DFT results

transition-state theory on CCSD(T)//PBE0-D3(BJ) predicts that the gas-phase reaction GaH2(OiPr) → GaH + iPrOH (remark: not checked against measurements) has a log10(k∞/s⁻¹) at 200 °C of -12.4, a log10(k∞/s⁻¹) at 300 °C of -7.8 and a log10(k∞/s⁻¹) at 400 °C of -4.6.
rev-vdW-DF2 on r²SCAN+rVV10 geometries predicts that the reaction Si-C + H2 → Si-H + H-C of one molecule with one Si-C bond in Si40O40N18C10H14 model of amorphous SiOCN with 11 at.% hydrogen (at one 1.99 Å bond picked for a low transition state, with the attacked Si bonded to 2 O, 1 N and 1 C, and the leaving C to 4 Si at angles of 101°, 109° and 119° to the bond) (remark: the same calculation in r2SCAN+rVV10 missed its lab check on reaction energies; the glass is a bond-switching model) has an overall reaction energy from the free gas molecule and guest-free glass to the product (negative if downhill) of 0.16 eV.
DD-PBE0 on HSE06 geometries predicts that substitutional Cr on the Ga site in alpha-GaN (charge +1, spin 1, about C3v symmetry, nucleus: Cr with 4 N at 1.87 to 1.88 Å, part of the defect and with the most spin) has a Voronoi atomic spin population ρ of 1.971 electrons.
r²SCAN on r²SCAN+rVV10 geometries predicts that the reaction Si-C + NH3 → Si-NH2 + H-C of one molecule with one Si-C bond in hydrogenated amorphous silicon carbonitride (SiCN:H) with 39% H (modelled as Si36N22C28H54) (at one 1.85 Å bond picked as typical, with the attacked Si bonded to 1 N and 3 C, and the leaving C to 1 H and 3 Si at angles of 104°, 111° and 116° to the bond) (remark: the same calculation in r2SCAN+rVV10 missed its lab check on reaction energies; the glass is a bond-switching model; other bonds change too) has an overall reaction energy from the free gas molecule and guest-free glass to the product (negative if downhill) of 1.90 eV.
PBEsol on r²SCAN+rVV10 geometries gives an unsupported (100) thin film of I41/amd anatase TiO2 with a thickness of 8 metal-atom layers (double-sided adsorption, 7 HF per side per (2×1) cell of 72 Å²) (remark: not checked against measurements; these methods wrongly put other TiO2 phases below rutile) a relative energy (bulk P42/mnm rutile plus free HF at 0 K taken as zero) of -347.8 meV per cation and a relative energy of the corresponding bulk phase (bulk rutile, P42/mnm, taken as zero) of -63.4 meV per cation.
DFT (LDA) predicts that Ba-doped SrTiO3 perovskite (5 Ba replacing Sr per 8 f.u.) (single SQS, relaxed to zero stress) (remark: not checked against measurements) has an E − 0.375 E(perovskite SrTiO3) − 0.625 E(perovskite BaTiO3) of 14.8 meV per formula unit.
harmonic transition-state theory on optB88-vdW//rev-vdW-DF2 predicts that the surface reaction CH3OH_ads → CH2OH_ads + H_ads on NiAl(110), Al/Ni termination (remark: the same calculation in rev-vdW-DF2 missed its lab check on barriers) has a log10 of the forward rate constant in s⁻¹ at 200 °C of -2.6, a log10 of the forward rate constant in s⁻¹ at 300 °C of -0.1, a log10 of the forward rate constant in s⁻¹ at 400 °C of 1.6, a log10(k_rev/s⁻¹) at 300 °C, per site at unit coverages of 5.1 and a log10 of the fraction of gas-phase collisions with the surface that lead to reaction at 300 °C of -9.9.
DFT-PBEsol predicts that Ba-doped SrTiO3 perovskite (4 Ba replacing Sr per 8 f.u.) (one quasi-random cell, (001) film at +2% biaxial strain, space group Ama2, pseudocubic axes a ≤ b, single domain at 0 K and fixed strain) (remark: the same calculation in r2SCAN+rVV10 missed its lab check; for one orientation of the dopants; the cell is polar, so this may be a frozen ferroelectric's response; omits the quantum motion that keeps real SrTiO3 non-polar) has an avg. static dielectric constant κ of 66.6, a static relative permittivity along the film normal of 112, an ε_a(0) of 44.2, a total (electronic + ionic) dielectric constant along b of 44.2 and a static permittivity parallel to the c axis of 112.